First-principles data

1. Ra₂PrBiO₆ in R3̄: r²SCAN electron effective mass for density of states calculations 0.90 m0, conduction band effective density of states Nc at 300 K 2.1e+19 per cm³, E_CB2 − E_CB1 3.58 eV, effective mass of a hole (m*h) 3.9 m0, hole density-of-states effective mass 13 m0, effective density of states at the valence band edge at 300 K 1.1e+21 per cm³
2. RbGaTe₂ in I4/mcm: r2SCAN+rVV10 electron effective mass for density of states calculations 0.31 m0, conduction band effective density of states Nc at 300 K 4.3e+18 per cm³, E_CB2 − E_CB1 2.03 eV, effective mass of a hole (m*h) 0.74 m0, hole density-of-states effective mass 2.6 m0, effective density of states at the valence band edge at 300 K 1.1e+20 per cm³
3. Tl₅AuCl₄ in I4/m: r2SCAN+rVV10 electron effective mass for density of states calculations 1.2 m0, conduction band effective density of states Nc at 300 K 3.2e+19 per cm³, E_CB2 − E_CB1 0.79 eV, effective mass of a hole (m*h) 0.18 m0, hole density-of-states effective mass 0.92 m0, effective density of states at the valence band edge at 300 K 2.2e+19 per cm³
4. HgScCl₃ in R3̄: r2SCAN+rVV10 electron effective mass for density of states calculations 11 m0, conduction band effective density of states Nc at 300 K 9.1e+20 per cm³, E_CB2 − E_CB1 0.00 eV, effective mass of a hole (m*h) 0.70 m0, hole density-of-states effective mass 1.4 m0, effective density of states at the valence band edge at 300 K 4e+19 per cm³
5. NbPS6 in I41/acd: r2SCAN+rVV10 electron effective mass for density of states calculations 2.6 m0, conduction band effective density of states Nc at 300 K 1e+20 per cm³, E_CB2 − E_CB1 0.00 eV, effective mass of a hole (m*h) 1.3 m0, hole density-of-states effective mass 1.4 m0, effective density of states at the valence band edge at 300 K 4e+19 per cm³
6. LiRaPO₄ in P31c: r²SCAN electron effective mass for density of states calculations 0.48 m0, conduction band effective density of states Nc at 300 K 8.4e+18 per cm³, E_CB2 − E_CB1 1.26 eV, effective mass of a hole (m*h) 2.7 m0, hole density-of-states effective mass 4.5 m0, effective density of states at the valence band edge at 300 K 2.4e+20 per cm³
7. Cs₃Bi₂Br₆Cl₃ in P3̄m1: r2SCAN+rVV10 electron effective mass for density of states calculations 0.45 m0, conduction band effective density of states Nc at 300 K 7.5e+18 per cm³, E_CB2 − E_CB1 0.47 eV, effective mass of a hole (m*h) 1.2 m0, hole density-of-states effective mass 3.1 m0, effective density of states at the valence band edge at 300 K 1.4e+20 per cm³
8. ordered ZnTe₀.₁₂₅Se₀.₈₇₅ in F4̄3m: r²SCAN electron effective mass for density of states calculations 0.13 m0, conduction band effective density of states Nc at 300 K 1.2e+18 per cm³, E_CB2 − E_CB1 1.01 eV, effective mass of a hole (m*h) 0.64 m0, hole density-of-states effective mass 1.8 m0, effective density of states at the valence band edge at 300 K 6.1e+19 per cm³
9. ordered Rb₀.₅K₀.₅PbAs in P3m1: r2SCAN+rVV10 electron effective mass for density of states calculations 0.29 m0, conduction band effective density of states Nc at 300 K 3.8e+18 per cm³, E_CB2 − E_CB1 0.28 eV, effective mass of a hole (m*h) 0.44 m0, hole density-of-states effective mass 1.5 m0, effective density of states at the valence band edge at 300 K 4.4e+19 per cm³
10. RbGdBeSe₃ in Cmcm: r2SCAN+rVV10 electron effective mass for density of states calculations 0.89 m0, conduction band effective density of states Nc at 300 K 2.1e+19 per cm³, energy difference from the first conduction band to the next with the same spin 0.09 eV, effective mass of a hole (m*h) 0.77 m0, hole density-of-states effective mass 1.6 m0, effective density of states at the valence band edge at 300 K 5.3e+19 per cm³
11. Ba₇MnFe₆F₃₄ in C2/m: r2SCAN+U electron effective mass for density of states calculations 20 m0, conduction band effective density of states Nc at 300 K 2.2e+21 per cm³, energy difference from the first conduction band to the next with the same spin 0.00 eV, separation between the spin-up and spin-down conduction band minima 0.10 eV, hole density-of-states effective mass 13 m0, effective density of states at the valence band edge at 300 K 1.2e+21 per cm³
12. AgGa5Te8 in P-42m: r2SCAN+rVV10 electron effective mass for density of states calculations 0.34 m0, conduction band effective density of states Nc at 300 K 5.1e+18 per cm³, E_CB2 − E_CB1 0.00 eV, effective mass of a hole (m*h) 0.75 m0, hole density-of-states effective mass 3.0 m0, effective density of states at the valence band edge at 300 K 1.3e+20 per cm³
13. K₂PbTh₂Te₆ in C2/m: r2SCAN+rVV10 electron effective mass for density of states calculations 1.5 m0, conduction band effective density of states Nc at 300 K 4.5e+19 per cm³, E_CB2 − E_CB1 0.11 eV, effective mass of a hole (m*h) 1.3 m0, hole density-of-states effective mass 2.2 m0, effective density of states at the valence band edge at 300 K 7.9e+19 per cm³
14. CsRbGeS3 in C2/m: r2SCAN+rVV10 electron effective mass for density of states calculations 1.5 m0, conduction band effective density of states Nc at 300 K 4.6e+19 per cm³, E_CB2 − E_CB1 0.67 eV, effective mass of a hole (m*h) 3.9 m0, hole density-of-states effective mass 3.8 m0, effective density of states at the valence band edge at 300 K 1.9e+20 per cm³
15. Ca₁₀Al₃Ti₄Ta₃Si₁₀O₅₀ in P1̄: r²SCAN electron effective mass for density of states calculations 2.9 m0, conduction band effective density of states Nc at 300 K 1.2e+20 per cm³, E_CB2 − E_CB1 0.02 eV, effective mass of a hole (m*h) 7.6 m0, hole density-of-states effective mass 7.7 m0, effective density of states at the valence band edge at 300 K 5.4e+20 per cm³
16. NaNbO₃ in Pmn2₁: r²SCAN electron effective mass for density of states calculations 0.78 m0, conduction band effective density of states Nc at 300 K 1.7e+19 per cm³, E_CB2 − E_CB1 0.18 eV, effective mass of a hole (m*h) 3.6 m0, hole density-of-states effective mass 6.5 m0, effective density of states at the valence band edge at 300 K 4.1e+20 per cm³